DFT results

Q: What does HSE06 hybrid DFT give for monoclinic InGa$_{2}$AlP$_{2}$As$_{2}$ [Cm, monoclinic]?
A: The energy of formation is -0.5 eV/atom.